First-principles data

transition-state theory on RPBE-D3(0) on r2SCAN+rVV10 geometries run on one N atom on suspended 1H-MoS2 monolayer with a closest-spaced top–bottom pair of S vacancies (remark: not checked against measurements; bonds of the sheet break open; only between two bound sites, not for getting free; leaving the opening costs more; rough, by a factor of ten or more; no tunnelling) finished: lg(k_cross/s⁻¹) for the barrier through the sheet (from the landing site, 25 °C) = 7.9, lg(k_cross/s⁻¹) for the barrier through the sheet (from the landing site, 400 °C) = 10.8
rev-vdW-DF2 run on nitrogen interstitial in the subsurface region of ScSi(010) (Sc-terminated), axes c < a < b, the most weakly bound atom of an adsorbed layer of 5.2 N atoms/nm² (3 per cell), with the others left on the surface, most stable site 2.15 to 4.3 Å deep finished: lowest of the three N normal-mode frequencies in a rigid host = 354 cm-1, second lowest of the three N normal-mode frequencies in a rigid host = 467 cm-1, N local vibrational mode (LVM) frequency, highest of three, host frozen = 523 cm-1
ωB97M-V/SMD//B3LYP-D4 run on transition state in the aqueous oxidation of the Ge-Ge bond of GeH(GeH3)(SiH3)-GeH3 (a cluster model of SiGe) by peracetic acid, 3 further explicit waters, etchant at 1 mol/L, one-step oxidation; at this point: 2 Ge-O bonds form, Ge-Ge breaks, O-O breaks and H transfer (remark: probably too high, as this functional overestimates saddles with a long O-O bond) finished: Wiberg index of the scissile Ge–Ge bond to the leaving group = 0.72, IAO partial charge of the central Ge = 0.06 e, IAO charge on the leaving Ge = 0.39 e, Ge-O Wiberg bond order (forming bond) = 0.23
rev-vdW-DF2 run on one Mg solute atom at a substitutional site 5.2 Å under the FM Ni(100) surface finished: Mg z-coordinate relative to the top atoms of the clean slab (positive towards vacuum) = -5.16 Å, shift of Mg from its lattice site = 0.03 Å, minimum Mg–Ni interatomic distance = 2.50 Å, net Bader charge of Mg = 1.50 e, ΔM_slab = -1.9 μB, max. host atom displacement = 0.08 Å
rev-vdW-DF2 run on SiH3N(CH3)2 adsorbed on the CH3-precovered Si-terminated TaSi2(10-12) surface (7.9 CH3/nm²), A = 1.53 nm² (remark: the surface itself rearranges; an adsorbed state may be short-lived; it may split as it lands; the layer has a lower arrangement that the search missed) finished: intramolecular C–N bond length of the adsorbed species = 1.46 Å, intramolecular N–Si bond length of the adsorbed species = 1.74 Å, longest Si-H bond length in the adsorbate = 1.50 Å
rev-vdW-DF2 on r2SCAN+rVV10 geometries run on glassy La2Si2O7, reaction La-O + H2S → La-SH + H-O of one molecule with one La-O bond, for one 2.41 Å bond chosen for a low-energy transition state, attacked La bonded to 7 O, leaving O bonded to 1 Si and 2 La at 97° and 121° to that bond (remark: not checked against measurements; a learned potential made the glass; other bonds change too; the search is unsure in glasses with a metal) finished: pre-reaction complex (PRC) formation energy from the free gas molecule and the empty glass host = -0.48 eV
r2SCAN on HSE06 geometries run on β-Ga2O3 (C2/m), Sn on Ga's site next to Zn on Ga's site, charge +1, spin 1/2, on the Ga site with 4 O at a mean 1.84 Å and the Ga site with 6 O at a mean 2.00 Å, about Cs symmetry, nucleus: O with 3 Ga at 1.84 to 1.92 Å, 2.78 Å from the atom with the most spin, mean of 2 alike (remark: in a test radical the isotropic part was over 25% off the all-electron value) finished: ¹⁷O A_iso = -1.96 MHz, axial component of the ¹⁷O hyperfine tensor, (A∥ − A_iso)/2 = -4.40 MHz
r2SCAN+rVV10//rev-vdW-DF2 run on the reaction CCHCCCHCHCC* → CCCHCHCC* + CHC* on Rh(100) (remark: the same calculation in rev-vdW-DF2 missed its lab check; the barrier may be too low, as DFT didn't follow the whole path) finished: Ea from the adsorbed reactant = 1.02 eV
ωB97X-D3(BJ) run on the reactant complex of the gas-phase protolysis Ti(NH2)3Cl + NH3 → Ti(NH2)4 + HCl, singlet finished: S − S(separated reactants) at 298 K and 1 bar = -137.3 J/(mol K), Hirshfeld group charge Q of the atoms originating from the first reactant = -0.23 e
RPBE run on Ru replacing Ni at the coincidence interface of NiAl(110) with O-terminated α-quartz SiO2(0001), areal solute density 1/1.74 nm⁻², commensurate 15:8 surface cells, θ = 30°, ε(SiO2) = 2.9%, 0.8% (remark: the same calculation in r2SCAN missed its lab check; an idealized interface, with no sites tried inside the SiO2; the partner has distorted; the fracture surfaces are metastable; the conductor would break within itself first; the bare oxygen-rich face may have a lower form) finished: Rice-Wang change in work of separation per solute atom, solute on the NiAl fracture surface (negative if embrittling) = 0.10 eV
HSE06+D3(BJ) run on terminal O atom attached to only one Hf near the a-HfO2/monolayer WS2 heterointerface, 2.0 Å deep in a-HfO2, measured from interface 1 (remark: one site in one model; this method missed its lab check; includes rebonding) finished: mass-weighted distortion ΔQ (+1/-1) = 11.6 amu^½ Å
HSE06 on r2SCAN+rVV10 geometries run on Pca2₁ Hf0.25Zr0.75O2 with 12.5% Sc on cation sites, compensated by vacancies on 3.12% of O sites, stress-free boundary conditions, one quasirandom Zr21Hf7Sc4O62 simulation cell, whole-cell polarization switching that swaps polar and spacer layers (remark: not checked against measurements) finished: ferroelectric switching barrier = 31.2 meV per formula unit
PBE0-D3(BJ) on r2SCAN+rVV10 geometries run on amorphous Y2Si2O7, reaction Si-O + NH3 → Si-NH2 + H-O of one molecule with one Si-O bond, at one 1.64 Å bond picked as typical, with the attacked Si bonded to 4 O, and the leaving O to 1 Si and 2 Y at angles of 121° and 128° to the bond (remark: a learned potential made the glass) finished: theoretical Eg(Γ) before the molecule arrives = 6.71 eV, theoretical HOMO–LUMO gap of the reactant-complex cell at Γ = 6.61 eV, theoretical product-state energy gap of the cell at the Gamma point = 6.57 eV
PBEsol ΔSCF on r2SCAN+rVV10 geometries run on dimerized Si(100) (2×1) fully covered by OH/H pairs, one per dimer, with the OH groups in line along one side of the row, C atom (in a molecule with no bond to the surface; bonded to 3 H and N; one of 2 alike) of intact adsorbed 1,3-dimethylimidazol-2-ylidene, at a coverage of 0.85/nm² (remark: not checked against measurements; the surface is metastable, as it has a lower form; at best metastable, as a reacted form is lower) finished: core-level C 1s binding-energy shift (relative to C bonded to 3 H and N in gaseous IMe) = -0.31 eV
r²SCAN run on amorphous In-Ga-Zn oxide (In:Ga:Zn = 3:2:1), Ga atom (bonded to 4 O; 3.07 Å from the defect) at an O vacancy holding one H (charge +1; as H on metal; the missing O was bonded to 1 In, 1 Ga and 1 Zn; nearest metals Ga at 1.8 Å, In at 2.1 Å, Zn at 2.3 Å, Ga at 3.1 Å and In at 3.7 Å) (remark: not checked against measurements; a learned potential made the glass; without the cell's charged background, about 0.2 eV higher per unit of positive charge; with the core hole its sign may differ) finished: initial-state Ga 1s binding energy relative to the average for gallium in the defect-free film = 0.01 eV, Ga 1s binding energy shift without final-state effects, relative to the same atom in the absence of the defect = 0.13 eV
optB88-vdW//rev-vdW-DF2 run on Co(CH2CHCH2)(CO)3 adsorbed on the CH2CHCH2-precovered Si-terminated CoSi2(111) surface (6.1 CH2CHCH2/nm²), A = 1.49 nm² (remark: the same calculation in rev-vdW-DF2 missed its lab check on clean surfaces; the surface itself rearranges) finished: energy of adsorption (negative = exothermic) = -0.66 eV, ΔE_ads relative to the clean surface (positive = weaker adsorption) = 0.03 eV
PBEsol run on P21/c monoclinic phase of ZrO2 with Sn dopants occupying 6.25% of cation sites, in-plane cell vectors of the polar phase's (001) plane scaled by 0% biaxial strain, own orientation of lowest energy, one special quasi-random Zr30Sn2O64 cell (remark: not checked against measurements) finished: energy above the polar Pca2_1 film = -41.3 meV per formula unit
PBE0-D3(BJ)//ωB97X-D3(BJ) (ωB97X-V for some structures) run on reactant complex (RC) for the ligand-exchange reaction WH3(O)F + BH3 → WH4(O) + BH2F in the gas phase, 2S+1 = 1 (remark: not checked against measurements) finished: enthalpy at 298 K with respect to the infinitely separated reactants = -138.3 kJ/mol
HSE06 on r2SCAN geometries run on non-crystalline In–Ga–Zn oxide with [In]:[Ga]:[Zn] = 5:1:6, O atom (bonded to 2 In and 2 Zn; 3.27 Å from the defect) at an O vacancy holding one H (charge +1; as H on metal; the missing O was bonded to 2 In and 2 Zn; nearest metals In at 1.8 Å, In at 2.1 Å, Zn at 2.4 Å, Zn at 2.7 Å and Zn at 2.9 Å) (remark: such values missed their lab check; a learned potential made the glass; includes a lasting rearrangement of the glass) finished: NQCC C_Q for ¹⁷O = -1.96 MHz
harmonic transition-state theory on r2SCAN+rVV10//rev-vdW-DF2 run on adsorbed SiH3N(CH3)2 → adsorbed SiH2N(CH3)2 + adsorbed H on Co/Si-terminated CoSi(100) bearing 3.2 Me-amd ligands per nm², 1.56 nm² cell, Me-amd: N,N'-dimethylacetamidinate (remark: the same calculation in rev-vdW-DF2 missed its lab check on clean surfaces' barriers; the layer has a lower arrangement that the search missed; any barrier to entering the layer is left out; the slab's lower magnetic state isn't used; may be too fast, as any rise to the separated fragments isn't counted) finished: base-10 logarithm of the reaction probability per incident gas molecule at 300 °C, if not blocked by the layer = -0.6
r2SCAN on r2SCAN+rVV10 geometries run on H-terminated Ge(100)-(2×1) (one H per dimer atom), Cl atom (in Cl2MoO2; bonded to Mo; one of 2 alike) of reacted MoO2Cl2 (inserted into a surface Ge-Ge bond), at a coverage of 0.78/nm² (remark: other products may be lower) finished: Cl Bader charge (ground state) = -0.54 e, difference between the highest and lowest initial-state Cl 2p3/2 shifts of like atoms = 0.18 eV
PBEsol ΔSCF on r2SCAN+rVV10 geometries run on amorphous HfO2 surface at a coverage of 6.7 OH per nm², Si atom (bonded to O and 3 C) of intact adsorbed SiMe3(OH), at a coverage of 0.84/nm² (remark: its lab check passed, but had no case like this; one small patch, and a learned potential made the glass) finished: Si 2p3/2 BE (vs. E_vac of the adsorbate-free surface, one-point calibration to experiment) = 105.67 eV
r2SCAN ΔSCF on r2SCAN+rVV10 geometries run on bare Ta(110), surface Ta atom (bonded to H and 10 Ta; level with the adsorbate-free surface's top heavy atom; one of 3 alike) beside reacted AsH3 (split into As (on Ta) and 3 × H (on Ta)), coverage 0.81 per nm² (remark: its lab check passed, but had no case like this; other products may be lower) finished: Ta 4f7/2 BE (vs. EF, one-point calibration to experiment) = 21.85 eV, Ta 4f7/2 binding energy shift relative to the substrate peak = 0.29 eV, ΔBE_initial(Ta 4f7/2) vs. substrate peak = 0.39 eV, final-state component of the Ta 4f7/2 CLS (referenced to the substrate line) = -0.10 eV
HSE06 run on Ti on Si's site with added H near the interface of Si4O5N2 on Si(001), 3.1 Å into the Si from interface 1 (remark: one site in one model; the passivant doesn't stay bonded at the defect) finished: net spin moment, q = +1 = 0.00 μB